First-principles data

Formula  Space group  Theory  Relative total energy (Pm-3n phase taken as zero) [meV atom⁻¹]
Nb3Rh  Fm-3m  RPA@r²SCAN  48.03